titanium-doped 2H-MoTe2 (P63/mmc) at a doping level of 5.4×10²⁰ atoms/cm³ (4.17% Mo-site substitution), bulk layered crystal, periodic neutral dopants, undoped r2SCAN+rVV10 lattice, site symmetry mm2, no SOC
functional: LAK on r²SCAN+rVV10 geometries
remark: not checked against measurements; another form is close in energy, and other methods may prefer it
computed average minority-spin in-gap impurity band energy relative to the VBM: 0.21 eV
computed bottom of the dopant-induced minority-spin band in the bandgap, referenced to the top of the valence band: 0.18 eV
computed top of the minority-spin in-gap impurity band relative to the VBM: 0.28 eV
in-gap impurity band (IB) occupancy for minority spin: 0.0 %
weight of the minority-spin in-gap impurity states on the Ti site: 12 %
weight on the first coordination shell of Ti of the minority-spin impurity band (IB) within the bandgap: 8 %

heavily thallium-doped 3C-SiC (F-43m, doping concentration 1.5×10²¹ cm⁻³, 3.12% Si-site substitution), periodically repeated neutral dopants, lattice constants fixed at the undoped r2SCAN values, no SOC
functional: r2SCAN
remark: not checked against measurements; its carriers are neither clearly free nor bound; the valence band edge is ill-defined
computed average minority-spin in-gap impurity band energy relative to the VBM: 0.24 eV
computed bottom of the dopant-induced minority-spin band in the bandgap, referenced to the top of the valence band: 0.11 eV
computed top of the minority-spin in-gap impurity band relative to the VBM: 0.37 eV
in-gap impurity band (IB) occupancy for minority spin: 52 %
weight of the minority-spin in-gap impurity states on the Tl site: 14 %
weight on the first coordination shell of Tl of the minority-spin impurity band (IB) within the bandgap: 32 %